DFT results

Q: What does HSE06+D3(BJ) give for WSnS4 (Pmmn)?
A: The computed band gap is 0.00 eV.

Q: What does DFT (PBEsol) give for gallium aluminum nitride (Ga2Al3N5) (C2/m)?
A: The V/N is 8.8 Å³/atom.

Q: What does DFT (LDA) give for silver chromium titanium selenide (Ag2Cr2TiSe6) (P-31m)?
A: The magnetic moment per atom is 0.52 μB/atom.

Task: estimate the DFT (LDA) result for strontium silver zinc antimonide (Sr3Ag2Zn2Sb4) (P-3m1) (remark: doubtful: it includes the strain energy of another functional's geometry).
Answer: heat of formation -0.63 eV/atom